DFT results

At the r2SCAN level, Sr3Ni2Cu2As4 (P-3m1) shows an E_f of -0.8 eV/atom. At the r2SCAN+rVV10 level, Rb2LiNbCl6 (C2/m) shows a mean atoms-in-molecules (AIM) charge on Rb of 0.88 e, a mean atoms-in-molecules (AIM) charge on Li of 0.91 e, a mean atoms-in-molecules (AIM) charge on Nb of 1.86 e and a mean atoms-in-molecules (AIM) charge on Cl of -0.76 e. At the r2SCAN level, Sr6Co(CN2)2N3 (P21212) shows a modulus of rigidity of 28.2 GPa, an elastic modulus of 73.5 GPa, a Poisson ratio of 0.30, a ρ of 4.23 g/cm^3, a bulk modulus of elasticity of 62.5 GPa and an A^U of 0.19. At the r2SCAN level, Sc6Cu2Zn (Immm) shows a mean atoms-in-molecules (AIM) charge on Sc of 1.08 e, a mean atoms-in-molecules (AIM) charge on Cu of -2.03 e and a mean atoms-in-molecules (AIM) charge on Zn of -2.44 e. At the r2SCAN+rVV10 level, C7H16ClNO4 (P21) shows a stiffness matrix element C46 of -0.2 GPa. According to r2SCAN+rVV10, BaCoZnP (P4/nmm) has a Ba-5d N(EF) per eV per Ba atom of 0.56, a Co-3d N(EF) per eV per Co atom of 0.58, a Zn-3d N(EF) per eV per Zn atom of 0.006 and a P-3p N(EF) per eV per P atom of 0.25. According to r2SCAN, YMg3P3 (P63/mmc) has a mh* (ab plane) of 2.0 m_0 and a hole effective mass along the c axis of 0.30 m_0. At the r2SCAN level, BaLaCuTiO6 (Pmma) shows an electron effective mass for density of states calculations of 2.9 m_0, an effective DOS Nc (T = 300 K) of 1.2e+20 cm^-3, a splitting between the lowest CB and the next like-spin CB of 0.00 eV, a mh* of 0.88 m_0, a density of states effective mass of holes of 3.1 m_0 and a NV (300 K) of 1.4e+20 cm^-3.